First-principles data

We ran HSE06 on r²SCAN geometries on an O atom (bonded to 1 Ga and 3 Zn; 3.40 Å from the defect) at an O vacancy holding one H (charge +1; as H on metal; the missing O was bonded to 2 In and 1 Zn; nearest metals Zn at 2.1 Å, In at 2.1 Å, In at 2.1 Å, Ga at 3.0 Å and Zn at 3.5 Å) in a-InGaZnO4 (cooling rate 3 K/ps) (remark: such values missed their lab check; a learned potential made the glass; the sign means little, as η is near 1) and found that its NQCC C_Q for ¹⁷O is -3.98 MHz.